Computed values

PBE0-D3(BJ) on r2SCAN+rVV10 geometries gives the reaction Si-N + CH3OH → Si-OCH3 + H-N of one molecule with one Si-N bond in hydrogenated amorphous silicon carbonitride (SiCN:H) with 39% H (modelled as Si36N22C28H54) (at one 1.76 Å bond picked as typical, with the attacked Si bonded to 4 N, and the leaving N to 1 H and 2 Si at angles of 112° and 113° to the bond) (remark: the glass is a bond-switching model) a computed gap of the cell at Γ (before the molecule comes) of 5.46 eV, a computed gap of the cell at Γ (with the molecule beside it, before it reacts) of 5.49 eV and a computed gap of the cell at Γ (in the product) of 5.43 eV. PBE0-D3(BJ) on r2SCAN+rVV10 geometries gives the reaction Si-CH3 + H2O → Si-OH + CH4 of one molecule with one Si-CH3 bond in organosilicate glass (SiCOH) with CH3/Si = 2/3 (Si$_{27}$C$_{18}$O$_{45}$H$_{54}$ model) (single site chosen for a low-energy transition state: bond length 1.83 Å, Si under attack with 3 O and 1 C neighbors, departing C with 3 H and 1 Si neighbors and angles to the bond of 111°, 111° and 111°) (remark: the glass is a bond-switching model) a computed gap of the cell at Γ (before the molecule comes) of 7.88 eV, a computed gap of the cell at Γ (with the molecule beside it, before it reacts) of 7.54 eV, a computed gap of the cell at Γ (at the transition state) of 6.78 eV and a computed gap of the cell at Γ (in the product) of 7.94 eV. PBE0-D3(BJ) on r2SCAN+rVV10 geometries gives the reaction Si-O + H2O → Si-OH + H-O of one molecule with one Si-O bond in amorphous SiOCN with 11 at.% H (Si$_{40}$O$_{40}$N$_{18}$C$_{10}$H$_{14}$ model) (attack at the Si of one SiO3N1 unit, 1.62 Å bond taken as typical, leaving O shared by 2 Si with a bridging angle of 120°) (remark: the glass is a bond-switching model; the attacked bond doesn't fully break) a computed gap of the cell at Γ (at the transition state) of 6.60 eV and a computed gap of the cell at Γ (in the product) of 6.62 eV. PBE0-D3(BJ) on r2SCAN+rVV10 geometries predicts that the reaction Si-C + H2O → Si-OH + H-C of one molecule with one Si-C bond in amorphous SiBCN with 8% H (modelled as Si28B24N54C8H10) (at one 1.81 Å bond picked as typical, with the attacked Si bonded to 2 N and 2 C, and the leaving C to 2 B and 2 Si at angles of 81°, 104° and 132° to the bond) (remark: the glass is a bond-switching model; this glass's gap and easiest reactions may be those of defects; the attacked bond doesn't fully break) has a computed gap of the cell at Γ (at the transition state) of 4.24 eV and a computed gap of the cell at Γ (in the product) of 4.24 eV. r2SCAN+rVV10 predicts that the reaction Si-C + NH3 → Si-NH2 + H-C of one molecule with one Si-C bond in organosilicate glass (SiCOH) with CH2 as a quarter of its bridges (modelled as Si32C16O48H32) (at one 1.88 Å bond picked for a low transition state, with the attacked Si bonded to 1 O and 3 C, and the leaving C to 2 H and 2 Si at angles of 103°, 112° and 120° to the bond) (remark: the glass is a bond-switching model) has a computed gap of the cell at Γ (before the molecule comes) of 5.43 eV, a computed gap of the cell at Γ (with the molecule beside it, before it reacts) of 4.37 eV, a computed gap of the cell at Γ (at the transition state) of 3.03 eV and a computed gap of the cell at Γ (in the product) of 4.82 eV.